Simulation summary

When cyclo[CCCH2CH2CH(O)CH] adsorbed on Ru(0001) is calculated with rev-vdW-DF2, the net Bader charge of the adsorbate is -1.16 e, the work function change upon adsorption at one adsorbate per 1.02 nm² is -0.96 eV and the highest-frequency harmonic mode of the adsorbate is 3034 cm-1.